{"formula": "anatase TiO2", "case": "vanadium replacing titanium, charge -1, spin 1, about C2v symmetry, nucleus: Ti with 6 O at 1.88 to 1.99 Å, 3.75 Å from the atom with the most spin, mean of 2 alike", "xc": "HSE", "atomic spin population (Voronoi partitioning) [electrons]": 0.013, "d-orbital spin population in the atom's PAW sphere [electrons]": 0.013}
{"formula": "α-cristobalite SiO2(101) with 4.9 single silanols per nm²", "case": "band of the O-H stretch of hydrogen-bonded OH bonded to Si (one mode per cell) at the reacting site before the step O-Ru(C5H5)* + H2O → O-Ru(OH)* + CpH (earlier: RuCp2 binds at O-H and loses Cp as CpH), 1.6 nm² cell", "xc": "GGA-PBEsol", "remark": "such values missed their lab check in r2SCAN+rVV10", "vibrational frequency in the harmonic approximation [cm-1]": 3279}
{"formula": "cubic AlAs", "sg": "No. 216", "case": "lattice As atom given an initial recoil energy, 17.2 eV PKA bonded to 4 Al, 144-atom supercell, 0 K, recoil along [0.75 0.4 1], 54° from the direction to a bonded neighbor, impact parameter 1.4 Å relative to the As atom 3.8 Å ahead, single trajectory", "xc": "r2SCAN molecular dynamics", "elapsed time t at peak PE [fs]": 149.0, "displacement of the primary knock-on atom from its lattice site at maximum potential energy [Å]": 4.91, "Al–Al distance of closest approach in the simulation cell [Å]": 2.46, "Al–As distance of closest approach in the simulation cell [Å]": 2.11, "As–As distance of closest approach in the simulation cell [Å]": 2.10}
{"formula": "adsorbate-free Co (0001) facet", "case": "Mo atom (in C5MoO5; bonded to 5 C, and to 3 Co of the surface) of the adsorbed product of the step Mo(CO)6 → Mo(CO)5* + CO*, areal coverage of 1.19 per square nanometer", "xc": "r2SCAN ΔSCF on r2SCAN+rVV10 geometries", "remark": "its lab check passed, but had no case like this; its calibration, in a metal, may not carry over; the product may have lower forms; less sure for a transition metal in a compound", "Mo 3d5/2 binding energy (referenced to the Fermi level, calibrated to one measured line) [eV]": 227.66}
{"formula": "α-Al2O3", "sg": "R-3c", "case": "Ga on Al's site next to Y on Al's site, charge -1, spin 1/2, about C1 symmetry, nucleus: O with 3 Al at 1.84 to 1.94 Å and 1 Ga at 1.94 Å, 1.94 Å from the atom with the most spin", "xc": "DD-PBE0 on HSE06 geometries", "remark": "this charge is never the stable one", "Fermi contact hyperfine coupling a_iso of ¹⁷O [MHz]": -124, "¹⁷O anisotropic hfi parameter (A∥ − a)/2 [MHz]": -12.0, "¹⁷O NQCC [MHz]": 1.85, "atomic spin population (Voronoi partitioning) [electrons]": 0.079}
{"formula": "SiMe4 adsorbed on bare In0.5Ga0.5As(110)", "case": "coverage 0.69 per nm², intact", "xc": "HSE06-D3//r2SCAN+rVV10", "remark": "the same calculation in r2SCAN+rVV10 missed its lab check; the alloy is an ordered stand-in", "adsorption energy, defined as E(adsorbate/surface) − E(surface) − E(free adsorbate) [eV]": -0.66}
{"formula": "Ga-Zn-O in the amorphous phase (Ga:Zn at. ratio 2:1)", "case": "O atom (bonded to 2 Ga and 2 Zn at 1.85 to 2.23 Å), quenched, defect-free, sample ID 3", "xc": "LAK on r2SCAN geometries", "remark": "such values missed their lab check; a learned potential made the glass", "¹⁷O quadrupole coupling C_Q (eQV_zz/h) [MHz]": -3.77}
{"formula": "interstitial O atom in the vicinity of the SiO2/Si3N4 interface", "case": "within amorphous SiO2, 0.5 Å off interface 2, attached to 2 Si in charge state q = +2, to 2 Si in charge state q = -2", "xc": "r²SCAN", "remark": "one site in one model; shallow levels aren't counted; includes a wider rearrangement of the stack; its depth differs with its charge", "equilibrium trap charge state with EF at Ev of a-Si3N4 [e]": 1, "most stable charge state when EF lies at the CBM of a-Si3N4 [e]": -2}
{"formula": "monoclinic HfO2", "sg": "No. 14", "case": "magnesium replacing hafnium neighboring lithium at an interstitial site, charge state -1", "xc": "r²SCAN", "remark": "such values missed their lab check", "initial-state chemical shift of the oxygen 1s binding energy for one atom 2.9 Å from the centre of the defect, referenced to the perfect lattice [eV]": 0.00, "initial-state chemical shift of the oxygen 1s binding energy for one atom 3.0 Å from the centre of the defect, referenced to the perfect lattice [eV]": -0.07, "initial-state chemical shift of the oxygen 1s binding energy for one atom 3.1 Å from the centre of the defect, referenced to the perfect lattice [eV]": -0.65, "initial-state chemical shift of the oxygen 1s binding energy for one atom 3.8 Å from the centre of the defect, referenced to the perfect lattice [eV]": -0.16}
{"formula": "ZB GaAs", "case": "magnesium replacing gallium neighboring an arsenic monovacancy, charge -2, atom: As with 3 Ga at 2.42 to 2.43 Å and 1 Mg at 2.61 Å, 2.6 Å from the defect", "xc": "r2SCAN ΔSCF", "remark": "such values missed their lab check; one k-point can split like atoms by about 0.3 eV", "change in arsenic 3d binding energy from its perfect-crystal value [eV]": -0.89, "initial-state component of the arsenic 3d XPS chemical shift, referenced to the defect-free host [eV]": -0.93, "final-state relaxation contribution to the As 3d BE shift from the perfect-lattice value [eV]": 0.04}
{"formula": "hydroxylated m-ZrO2(-111) slab with 4.5 bridge-bonded OH per nm² of surface", "case": "intact adsorbed imidazole, areal coverage of 0.75 per square nanometer", "xc": "r2SCAN on r2SCAN+rVV10 geometries", "ΔE_vac (adsorbate-covered minus adsorbate-free surface) [eV]": -1.01}
{"formula": "gas-phase dissociation Co(CO)(NO)(PMe3) → Co(NO)(PMe3) + CO", "xc": "B2GP-PLYP-D3(BJ)//ωB97X-D3(BJ)", "remark": "not checked against measurements", "BDE at 0 K [eV]": 1.64}
{"formula": "In-Zn-O in the amorphous phase (In:Zn at. ratio 1:3)", "case": "O atom (bonded to 4 Zn; 2.84 Å from the defect) at an O vacancy with one H 2.2 Å away (charge -1; as H on metal; the missing O was bonded to 1 In and 3 Zn; the metals nearest to the vacant site are Zn at 1.6 Å, In at 1.9 Å, Zn at 2.1 Å, Zn at 2.2 Å and Zn at 3.2 Å)", "xc": "HSE06 on r2SCAN geometries", "remark": "such values missed their lab check; a learned potential made the glass; the structure isn't a minimum in HSE06; it may ionize in a larger cell; metals trap two of the electrons, and in HSE06 such forms are almost never as stable as charge +1", "¹⁷O quadrupole coupling C_Q (eQV_zz/h) [MHz]": -2.26}
{"formula": "grain-boundary Mg in fcc Cu (Σ13 symmetric tilt, plane (431), axis [-111])", "case": "1.02 solutes per nm² of boundary", "xc": "RPBE", "remark": "the same calculation in r2SCAN missed its lab check", "segregation energy at the most stable site, relative to the most stable site in bulk Cu (negative = bound) [eV]": -0.64}
{"formula": "a-GeSe2", "case": "one HF molecule, most favorable site in one cell, center to nearest glass atom 3.08 Å before insertion, shortest contact after insertion 2.29 Å for H–Se, no thermal motion", "xc": "r2SCAN+rVV10", "remark": "a learned potential made the glass", "ω_harm of the guest (highest mode, fixed host) [cm-1]": 3480, "2nd highest harmonic vibrational wavenumber of the guest in the rigid glass [cm-1]": 560, "3rd largest harmonic wavenumber of the guest species with the host immobilized [cm-1]": 520, "harmonic wavenumber ν̃ of the 4th highest guest mode in a rigid glass matrix [cm-1]": 140, "harmonic wavenumber ν̃ of the 5th highest guest mode in a rigid glass matrix [cm-1]": 100, "harmonic wavenumber ν̃ of the 6th highest guest mode in a rigid glass matrix [cm-1]": 50}
{"formula": "cubic zinc-blende Al0.75Sc0.25N with 8.33% of the cations substituted by Zn and 8.33% by Hf", "case": "zero stress, one Al28Sc12Hf4Zn4N48 special quasirandom structure (SQS)", "xc": "DFT-LDA", "remark": "not checked against measurements", "lattice parameter a [Å]": 4.516}